Compound  Symmetry  Case  Functional  Result
W0.738Mo0.262S2  P63/mmc  random alloy  r2SCAN+rVV10  mean nearest-neighbour W–S distance 2.40 angstrom; mean nearest-neighbour Mo–S distance 2.41 angstrom
Si  -  C_i–H_i center  HSE06  binding energy (energy cost of separating the pair) for C_i[0] + H_i[+1] ⇌ (C_i-H_i)[+1] 2.40 eV; binding energy (energy cost of separating the pair) for C_i[0] + H_i[0] ⇌ (C_i-H_i)[0] 2.76 eV; binding energy (energy cost of separating the pair) for C_i[0] + H_i[-1] ⇌ (C_i-H_i)[-1] 2.35 eV
ordered Ba0.5Sr0.5CuSeF  P4mm  vanadium dopant on a Cu site  r2SCAN with HSE06 band edges  ZPL for capture of a valence-band hole (initial charge state 0) 1.57 eV; reorganisation energy λ for hole capture by a centre of charge 0 0.41 eV; mean phonon energy E_ph for capture of a hole by the 0 charge state 18 meV; lower bound on the Huang–Rhys factor S for hole capture in charge state 0 22.6; ΔE_b (classical, nonradiative hole capture, q = 0) 0.83 eV; vertical emission energy for radiative hole capture by the 0 state 1.16 eV
ordered W0.5Mo0.5Se0.5S1.5  P3m1  point defect V_S, on the 1b lattice site, (x, y, z) = (1/3, 2/3, 0.43)  r2SCAN+rVV10 with HSE06 band edges  charge-state transition level (0/-1) referenced to the VBM 0.79 eV; charge-state transition level (0/-1) under the CBM 0.33 eV; charge-state transition level (-1/-2) referenced to the VBM 1.09 eV; charge-state transition level (-1/-2) under the CBM 0.03 eV